formula	space group	case	lab value	functional	remark	result
CsCl-type AlRu	-	Cu incorporated on the Ru sublattice, on 1 of 16 sublattice sites	-	PBE	-	lattice parameter a 3.002 Å; avg. dopant–NN distance (8 neighbors) 2.648 Å; lattice volume change on a per-atom basis -0.146 %
(001)-oriented Mg3Zn2O5 surface	Immm	7.5 Å slab	-	PBE0@PBE	-	theoretical E_g^dir 3.379 eV
Li4MgHg3	Im-3m	-	-	r2SCAN	-	volume per atom 17.9 Å³/atom
orthorhombic tridymite (SiO2)	C222_1	(110) slab, 4.4 Å slab	SiO2 (amorphous): electron affinity = 0.9 eV (300 K, approximate)	revPBE	-	EA 2.05 eV
Sr2Ca2SiGe	Pmn2_1	Y incorporated on the Ca sublattice (next to 1 Ge and 3 Si), on 1 of 8 sublattice sites	-	AM05	doubtful: it includes the strain energy of another functional's geometry	energy of substitution 0.22 eV
Ga4As3Sb	R3m	Si incorporated on the As sublattice (site 2 of 3), on 1 of 12 sublattice sites	-	PBEsol	doubtful	energy of substitution 1.00 eV
(001)-oriented MnS surface	Fm-3m	7.4 Å slab	-	PBEsol	not the ground state	mean nearest-neighbor separation 2.473 Å; slab thickness between the outermost nuclei 5.343 Å; closest atom–atom distance 2.466 Å
SnBi4Te7	P-3m1	neutral Te-on-Bi antisite (site 2 of 2), 36-atom cell, from the pure elements	-	optB88-vdW	doubtful: it includes the strain energy of another functional's geometry	energy of formation 1.31 eV
MoNi	P4/mmm	biaxially strained by +1.6% in the (001) plane	-	PBEsol	-	lattice parameter a 2.649 Å; unit-cell parameter c 3.676 Å
GeSb2Se2Te2	R3m	sheet, layer count 1	-	rev-vdW-DF2	doubtful	EA 4.28 eV
(0001)-oriented hexagonal GeO2 surface	-	5.7 Å slab	-	PBEsol	-	VBM depth below vacuum 8.15 eV
Sc2TaNbO8	C222	-	-	MACE-MPA-0 (machine-learned potential)	-	θ_D from the mean sound velocity 438.5 K
(11-20)-oriented Ti2PBr surface	P-6m2	6.7 Å slab	-	PBE	-	surface energy per unit area 1.14 J m⁻²
(100)-oriented MgZn3O4 surface	Imm2	8.6 Å slab	-	PBEsol	-	mean nearest-neighbor separation 1.944 Å; slab thickness between the outermost nuclei 6.997 Å; closest atom–atom distance 1.877 Å
Ga2AlP2As	P3m1	-	-	LDA	-	ε_s 12.4
(100)-oriented WMoSi4 surface	C2/m	3.9 Å slab	-	PET-MAD-S 1.6 (machine-learned potential)	-	surface energy per unit area 2.09 J m⁻²
1T-CoTe2	-	sheet, layer count 1	-	LDA	doubtful: it includes the strain energy of another functional's geometry	E_f -0.11 eV/atom
(010)-oriented NiSi surface	Pmmn	11.4 Å slab	NiSi (Pnma): work function = 4.7 eV	r2SCAN+rVV10	-	E_vac − E_F 5.06 eV
Td-WTe2	-	I incorporated on the Te sublattice (site 3 of 4), on 1 of 16 sublattice sites	-	optB88-vdW	-	electronic density of states near the Fermi level (within about 0.4 eV) 0.308 states/eV per atom
TiMoN2	P-6m2	-	-	MACE-MPA-0 (machine-learned potential)	-	lowest zone-center optical phonon frequency (negative if imaginary) 202.8 cm-1
TiS3	P2_1/m	sheet, 2L	bulk TiS3 (P21/m): band gap = 1.3 eV	GLLB-SC	-	theoretical E_g^dir 0.799 eV
SnPbGe2Se3S	Cm	-	-	rVV10	-	average distance between each Se atom and its closest neighbour 2.614 Å; average distance between each S atom and its closest neighbour 2.516 Å
(001)-oriented alpha-ZrSi surface	-	7.9 Å slab	-	WC	doubtful: it includes the strain energy of another functional's geometry	surface energy per unit area 2.51 J m⁻²
In3AsSb2	P3m1	neutral Sb vacancy (site 1 of 2), 24-atom cell	-	PBEsol	-	mean outward NN displacement Δr around the defect -0.245 Å; maximum host-atom displacement Δr_max 0.452 Å